Simulation summary

AlKSe$_2$ (I$\bar{4}$2d, #122) (at 6 gigapascals) was studied in HSE06 hybrid DFT, where its change in volume equals -16.44 %.